We ran DFT-r2SCAN on Ti$_{8}$C$_{3}$N$_{4}$ (space group R$\bar{3}$m, rhombohedral) and found that its density is 5.08 g cm⁻³, its formation energy ΔE$_{cp}$ relative to the most competing phases is 26 meV/atom, its atomization energy per atom is 6.79 eV atom⁻¹ and its density of states at the Fermi level is 0.26 per eV per atom.

We ran r²SCAN+rVV10 on SnCsSe$_{3}$ (space group P$\bar{1}$, triclinic) and found that its volume per atom is 34 Å³ per atom.

When In$_{2}$GeTe (space group I$\bar{4}$2d, tetragonal) is calculated with r²SCAN with spin-orbit coupling, the E$_{inv}$ (r2SCAN, negative for inverted bands) is 0.17 eV.

We ran r²SCAN+rVV10 on Th$_{5}$SbTe$_{4}$ (space group P4/mmm, tetragonal) and found that its volume per atom is 28 Å³ per atom.